Within r2SCAN meta-GGA, magnesium indium germanide (MgIn₂Ge) (space group P4/mmm) is found to have a reflectance (450 nm) of 83 %, a reflectance (550 nm) of 81 %, a reflectance (633 nm) of 81 % and a reflectance (650 nm) of 82 %. Ta2AlC (space group R3m) was studied in r2SCAN meta-GGA, where its reflectance (450 nm) equals 46 %, its reflectance (550 nm) equals 45 %, its reflectance (633 nm) equals 49 % and its reflectance (650 nm) equals 48 %. Within r2SCAN meta-GGA, Pt2Ag3Zn4 (space group C2/m) is found to have a reflectance (450 nm) of 48 %, a reflectance (550 nm) of 77 %, a reflectance (633 nm) of 81 % and a reflectance (650 nm) of 81 %. Within r2SCAN meta-GGA, intermetallic NbV₂Ga (space group P4/mmm) is found to have a reflectance (450 nm) of 51 %, a reflectance (550 nm) of 59 %, a reflectance (633 nm) of 57 % and a reflectance (650 nm) of 57 %. intermetallic Sr₆RhPt (space group P3̄1c) was studied in r2SCAN meta-GGA, where its reflectance (450 nm) equals 46 %, its reflectance (550 nm) equals 50 %, its reflectance (633 nm) equals 57 % and its reflectance (650 nm) equals 57 %. intermetallic BaAu₃GaAl (space group Cmcm) was studied in r2SCAN meta-GGA, where its reflectance (450 nm) equals 56 %, its reflectance (550 nm) equals 57 %, its reflectance (633 nm) equals 59 % and its reflectance (650 nm) equals 60 %. strontium silver chloride (SrAgCl₄) (space group Pmmn) was studied in r²SCAN+rVV10, where its reflectance (450 nm) equals 6 %, its reflectance (550 nm) equals 18 %, its reflectance (633 nm) equals 26 % and its reflectance (650 nm) equals 27 %. Within r2SCAN meta-GGA, vanadium tungsten boride (VWB₃) (space group Cmcm) is found to have a reflectance (450 nm) of 48 %, a reflectance (550 nm) of 58 %, a reflectance (633 nm) of 63 % and a reflectance (650 nm) of 63 %. Within r2SCAN meta-GGA, Ta3MoZn8 (space group P3m1) is found to have a reflectance (450 nm) of 50 %, a reflectance (550 nm) of 51 %, a reflectance (633 nm) of 57 % and a reflectance (650 nm) of 58 %. Within r2SCAN meta-GGA, zirconium iron germanide (ZrFe₃Ge₂) (space group P6₃/mmc) is found to have a reflectance (450 nm) of 47 %, a reflectance (550 nm) of 53 %, a reflectance (633 nm) of 59 % and a reflectance (650 nm) of 60 %. Ir3PdGe4 (space group Pm) was studied in r2SCAN meta-GGA, where its reflectance (450 nm) equals 47 %, its reflectance (550 nm) equals 45 %, its reflectance (633 nm) equals 46 % and its reflectance (650 nm) equals 46 %. intermetallic Y₄Ni₃In₁₆ (space group P4/mmm) was studied in r2SCAN meta-GGA, where its reflectance (450 nm) equals 63 %, its reflectance (550 nm) equals 65 %, its reflectance (633 nm) equals 63 % and its reflectance (650 nm) equals 63 %. magnesium silicide (MgSi) (space group P2₁/m) was studied in r2SCAN meta-GGA, where its reflectance (450 nm) equals 58 %, its reflectance (550 nm) equals 52 %, its reflectance (633 nm) equals 50 % and its reflectance (650 nm) equals 50 %. Ba2Pt6ZnAs (space group C2/m) was studied in r2SCAN meta-GGA, where its reflectance (450 nm) equals 51 %, its reflectance (550 nm) equals 51 %, its reflectance (633 nm) equals 50 % and its reflectance (650 nm) equals 49 %. Within r2SCAN meta-GGA, intermetallic Hf₄NiGa (space group I422) is found to have a reflectance (450 nm) of 48 %, a reflectance (550 nm) of 51 %, a reflectance (633 nm) of 59 % and a reflectance (650 nm) of 62 %. Within r2SCAN meta-GGA, intermetallic VIr₇ (space group Fm3̄m) is found to have a reflectance (450 nm) of 72 %, a reflectance (550 nm) of 71 %, a reflectance (633 nm) of 71 % and a reflectance (650 nm) of 71 %.